{"formula": "alpha-Al2O3", "sg": "R-3c", "case": "F on O's site next to Hf on Al's site, charge +1, spin 1/2, about C1 symmetry, nucleus: F with 2 Al at 1.77 to 1.96 Å and 1 Hf at 2.10 Å, part of the defect, 2.1 Å from the atom with the most spin", "xc": "DFT-HSE06", "remark": "in a test radical the isotropic part was over 25% off the all-electron value", "smallest-magnitude ¹⁹F HFC tensor principal component [MHz]": 233, "principal fluorine-19 hyperfine coupling of intermediate magnitude [MHz]": 235, "principal value of A(¹⁹F) with the largest magnitude [MHz]": 475, "core-polarization contribution to the isotropic ¹⁹F hyperfine constant [MHz]": -44.6}